DFT results

ordered Hf₀.₅Zr₀.₅O₂ in Pc, fluorine-silicon pair (F_O–Si_Hf), long-range-ordered alloy by PBE0 → transition level ε(1-/1+) measured from the VBM 5.41 eV
magnesium metagermanate ilmenite, vacant oxygen site (Va_O) by DFT-HSE06 → transition level ε(1+/2+) measured from the VBM 3.24 eV, transition level ε(1+/2+) measured down from the CBM 2.69 eV, transition level ε(0/1+) measured from the VBM 3.28 eV, transition level ε(0/1+) measured down from the CBM 2.66 eV, transition level ε(1-/0) measured from the VBM 5.74 eV, transition level ε(1-/0) measured down from the CBM 0.19 eV
Mg₅CdS₆ in C2/m, lithium incorporated on the cadmium sublattice (Li_Cd) by DFT-HSE06 → transition level ε(1-/1+) measured from the VBM 0.22 eV, transition level ε(1-/1+) measured down from the CBM 2.85 eV
BeTe in F-43m, interstitial H by r2SCAN with HSE06 band edges → transition level ε(1-/1+) measured from the VBM 0.94 eV, transition level ε(1-/1+) measured down from the CBM 1.76 eV
Ca6GaN5 in P63/mcm, N vacancy, site 4d at 1/3 2/3 0 by DFT-HSE06 (remark: further charges may be stable) → transition level ε(2+/3+) measured from the VBM 0.12 eV, transition level ε(2+/3+) measured down from the CBM 1.51 eV, transition level ε(1+/2+) measured from the VBM 1.15 eV, transition level ε(1+/2+) measured down from the CBM 0.48 eV, transition level ε(0/1+) measured from the VBM 1.60 eV, transition level ε(0/1+) measured down from the CBM 0.03 eV
SrHfSi₃O₉ in P6̄c2, phosphorus incorporated on the silicon sublattice (P_Si) by r2SCAN with HSE06 band edges → transition level ε(1-/1+) measured from the VBM 5.04 eV, transition level ε(1-/1+) measured down from the CBM 1.51 eV
Ca₃InP₃ in Pnma, indium-on-phosphorus antisite (In_P), on the 4c site with fractional coordinates (0.05, 0.25, 0.37) by r2SCAN with HSE06 band edges → transition level ε(1+/2+) measured from the VBM 0.06 eV, transition level ε(1+/2+) measured down from the CBM 1.62 eV, transition level ε(0/1+) measured from the VBM 0.35 eV, transition level ε(0/1+) measured down from the CBM 1.32 eV, transition level ε(1-/0) measured from the VBM 0.66 eV, transition level ε(1-/0) measured down from the CBM 1.01 eV
CaB₂C₂ in I4/mcm, interstitial carbon (Cᵢ) by r2SCAN with HSE06 band edges → transition level ε(1-/0) measured from the VBM 0.80 eV, transition level ε(1-/0) measured down from the CBM 0.20 eV
K₂GeAs₂ in Ibam, interstitial arsenic (Asᵢ) by DFT-HSE06 → transition level ε(0/1+) measured from the VBM 0.38 eV, transition level ε(0/1+) measured down from the CBM 1.19 eV, transition level ε(1-/0) measured from the VBM 0.81 eV, transition level ε(1-/0) measured down from the CBM 0.77 eV
MgHfN₂ in I4₁/amd, lithium incorporated on the magnesium sublattice (Li_Mg) by DD-RSH-CAM → transition level ε(1-/0) measured from the VBM 0.00 eV, transition level ε(1-/0) measured down from the CBM 2.01 eV
c-indium(III) oxide, fluorine-fluorine pair (Fᵢ–Fᵢ) by DFT-HSE06 (remark: F_i–F_i(+1) can rearrange into a lower defect; F_i–F_i(0) can rearrange into a lower defect; F_i–F_i can rearrange into a lower defect) → transition level ε(0/1+) measured from the VBM 0.24 eV, transition level ε(0/1+) measured down from the CBM 2.36 eV
BaAgTeF in #129, Dy dopant on an Ag site by DFT-HSE06 (remark: 4f levels left out) → transition level ε(1+/2+) measured from the VBM 1.70 eV, transition level ε(1+/2+) measured down from the CBM 0.82 eV, transition level ε(0/1+) measured from the VBM 1.86 eV, transition level ε(0/1+) measured down from the CBM 0.66 eV, transition level ε(1-/0) measured from the VBM 2.26 eV, transition level ε(1-/0) measured down from the CBM 0.26 eV